FeCo (110)/tetragonal BaTiO₃ (110) interface by r2SCAN+rVV10 (remark: this method failed a lab check: work of separation) → work of separation W_sep 1.62 J m⁻²
Pnma PdSi(111) on Fm-3m ScN(100) by r2SCAN+rVV10 (remark: this method failed a lab check: work of separation) → work of separation W_sep 1.60 J m⁻²
Ba₂HfS₄ (001)/Si (100) interface by r2SCAN+rVV10 → work of separation W_sep 0.704 J m⁻², minimum distance across the interface d_min 2.19 Å, interface dipole potential -2.55 eV
Y4GeN3 (space group P63/mmc) by r2SCAN → calculated density 5.78 g/cm³, energy above the convex hull of competing phases 75 meV/atom, cohesive energy of the solid 5.98 eV per atom, total DOS at the Fermi energy 0.14 per eV per atom
Ga₀.₁₂₅Al₀.₈₇₅Sb/InAs heterojunction (substrate: InAs(001)) by HSE06 + spin-orbit coupling → conduction band offset (second layer relative to the first layer) -1.34 eV, valence band offset (first layer relative to the second layer) 0.279 eV, calculated band gap of the first layer 1.36 eV, calculated band gap of the second layer 0.300 eV
Bi₂Se₃O₁₀ (110)/SiGe (110) interface by r2SCAN+rVV10 → work of separation W_sep 1.01 J m⁻², minimum distance across the interface d_min 1.67 Å, interface dipole potential -0.0872 eV
P41212 Ti5Si4(001) on P213 RuGe(100) by r2SCAN+rVV10 with HSE06 band edges (remark: this method failed a lab check: a barrier's change between two metals on one substrate) → Schottky barrier Φn 0.324 eV, Schottky barrier Φp 0.226 eV
P₂O₅ (100)/CdO (100) interface by r2SCAN+rVV10 → work of separation W_sep 0.215 J m⁻², minimum distance across the interface d_min 2.56 Å, interface dipole potential -0.268 eV
Hf₃SiO₈ (space group P-43m, No. 215) by HSE06 → calculated band gap 6.03 eV
Cu (100) contact to ZnAs₂ (100) by r2SCAN+rVV10 with HSE06 band edges (remark: this method failed a lab check: a barrier's change between two metals on one substrate) → Schottky barrier Φn 0.501 eV, Schottky barrier Φp 0.379 eV [experiment: Cu on ZnAs2: Schottky barrier for holes 0.2 eV (single crystal, p-type, undoped)]
Pt (100)/BaAl₂Te₄ (100) interface by r2SCAN+rVV10 (remark: this method failed a lab check: work of separation) → work of separation W_sep 2.45 J m⁻²
Ir (100)/rock-salt NbN (100) interface by r2SCAN+rVV10 → work of separation W_sep 4.30 J m⁻², minimum distance across the interface d_min 2.11 Å, ΔΦ (film relative to the substrate) 2.60 eV
La₃TaO₇ (110)/BaS₃ (101) interface by r2SCAN+rVV10 → work of separation W_sep 1.21 J m⁻², minimum distance across the interface d_min 2.47 Å, interface dipole potential -1.46 eV
TaN (10-10) (P-6m2) contact to AlP (110) by r2SCAN+rVV10 with HSE06 band edges (remark: this method failed a lab check: a barrier's change between two metals on one substrate) → Schottky barrier Φn 0.528 eV, Schottky barrier Φp 1.74 eV
Ni₆WNb (space group P4/mmm, No. 123) by r2SCAN → volume per atom 11.8 Å³/atom
MoTeS/HfS₂ heterobilayer by HSE06 with r2SCAN's spin-orbit shift → calculated band gap of the bottom layer 2.01 eV, calculated band gap of the top layer 1.49 eV
Ta (110)/As (0001) interface by r2SCAN+rVV10 → work of separation W_sep 2.09 J m⁻², minimum distance across the interface d_min 2.51 Å, ΔΦ (film relative to the substrate) 0.534 eV
NiSi (011)/YOF (0001) interface by r2SCAN+rVV10 → minimum distance across the interface d_min 1.81 Å, interface dipole potential 1.92 eV
NdGa₂ (10-12)/HoS (100) interface by r2SCAN+rVV10 → work of separation W_sep 1.30 J m⁻², minimum distance across the interface d_min 2.63 Å, ΔΦ (film relative to the substrate) 1.87 eV
NdB₃O₆ (10-1)/Si (100) interface by r2SCAN+rVV10 → work of separation W_sep 0.735 J m⁻², minimum distance across the interface d_min 1.85 Å, interface dipole potential -0.683 eV
Au (110)/Cu₂MgSiS₄ (010) interface by r2SCAN+rVV10 → minimum distance across the interface d_min 2.48 Å, interface dipole potential 0.292 eV
BaNiF₆ (11-20)/monoclinic HfO₂ (11-1) interface by r2SCAN+rVV10 → work of separation W_sep 0.815 J m⁻², minimum distance across the interface d_min 2.20 Å, interface dipole potential 0.0274 eV
Cd (10-10)–phosphorene monolayer interface by r2SCAN+rVV10 → change in E_vac after adding the 2D layer 0.285 eV
Bi₂Te₂S/GaS heterobilayer by HSE06 with r2SCAN's spin-orbit shift → calculated band gap of the bottom layer 3.30 eV
Fm-3m CaF2(110) on P21/c Sr2B2O5(001) by r2SCAN+rVV10 with HSE06 band edges → valence band offset (film relative to the substrate) -2.78 eV, conduction band offset (film relative to the substrate) 0.549 eV
orthorhombic CaSnO₃ (010) on SrHfO₃ (010) by r2SCAN+rVV10 with HSE06 band edges → valence band offset (film relative to the substrate) -0.357 eV, conduction band offset (film relative to the substrate) -1.89 eV
SrFI/PtSe₂ heterobilayer by r2SCAN+rVV10 with HSE06 band edges (remark: this method failed a lab check: barrier for holes) → valence band offset (bottom layer relative to the top layer) 1.41 eV
Fd-3m LaNi2(110) on R-3m NaInSe2(01-12) by r2SCAN+rVV10 with HSE06 band edges (remark: this method failed a lab check: a barrier's change between two metals on one substrate) → Schottky barrier Φn -0.0942 eV, Schottky barrier Φp 1.88 eV
Mn₆UGe₆ (011) (space group Immm, No. 71) by r2SCAN → vacuum work function 4.53 eV
ZnHf₂N (010) (space group Cmcm, No. 63) by r2SCAN → vacuum work function 4.65 eV
Na (110)/Pd₃Sn (111) interface by r2SCAN+rVV10 → work of separation W_sep 1.45 J m⁻², minimum distance across the interface d_min 2.73 Å, ΔΦ (film relative to the substrate) -1.73 eV
film of Y₃Ge₅ on Ge (110) by r2SCAN → interface energy per unit area 0.364 J m⁻²